SiO2 (C2221), point defect Al_Si, in the growth regime where the defect forms most readily; r²SCAN with HSE06 band edges (remark: further charges may be stable); ΔH_f (E_F = E_VBM + E_g/2) 0.59 eV
L-Mg2NF, point defect C_N, in the growth regime where the defect forms most readily; r²SCAN with HSE06 band edges (remark: further charges may be stable); ΔH_f (E_F = E_VBM + E_g/2) 2.35 eV
SrLaSbTe (R3m), interstitial H, in the growth that favours it most; r²SCAN+rVV10 with HSE06 band edges (remark: further charges may be stable); ΔH_f (E_F = E_VBM + E_g/2) 1.24 eV
Nb2OF8 (P2/c), F vacancy, site 4g at 0.46 0.1 0.08, in the growth that favours it most; r²SCAN+rVV10 with HSE06 band edges; ΔH_f (E_F = E_VBM + E_g/2) -0.84 eV